DFT results

* YNiIn2 (Cmcm): isotropic Eliashberg theory in r²SCAN superconducting critical temperature Tc from the isotropic Eliashberg equations 0.0 K
* Y2CuAl3 (R-3m), spin-orbit: if heavy: isotropic Eliashberg theory in r²SCAN superconducting critical temperature Tc from the isotropic Eliashberg equations 0.2 K
* CdSc8S4 (I4/m): isotropic Eliashberg theory in r²SCAN superconducting critical temperature Tc from the isotropic Eliashberg equations 0.3 K
* HoCu2In (Fm-3m): isotropic Eliashberg theory in r²SCAN superconducting critical temperature Tc from the isotropic Eliashberg equations 0.0 K
* LiSc3Ru2 (P-3m1), spin-orbit: if heavy: isotropic Eliashberg theory in r²SCAN superconducting critical temperature Tc from the isotropic Eliashberg equations 0.0 K
* ZrCu4Ag (F-43m): isotropic Eliashberg theory in PBEsol superconducting critical temperature Tc from the isotropic Eliashberg equations 1.0 K
* PtTe5 (P2/m): isotropic Eliashberg theory in PBEsol superconducting critical temperature Tc from the isotropic Eliashberg equations 0.2 K
* YSc4O (Cmcm): isotropic Eliashberg theory in r²SCAN superconducting critical temperature Tc from the isotropic Eliashberg equations 0.6 K
* MoCoB2 (Pnma): isotropic Eliashberg theory in PBEsol superconducting critical temperature Tc from the isotropic Eliashberg equations 3.8 K
* Ta3Te2 (I4/mmm): isotropic Eliashberg theory in r²SCAN superconducting critical temperature Tc from the isotropic Eliashberg equations 1.3 K
* MgPd2In3 (Cmcm): isotropic Eliashberg theory in r²SCAN superconducting critical temperature Tc from the isotropic Eliashberg equations 0.0 K
* Sc2Hf3N4 (C2/m): isotropic Eliashberg theory in r²SCAN superconducting critical temperature Tc from the isotropic Eliashberg equations 1.9 K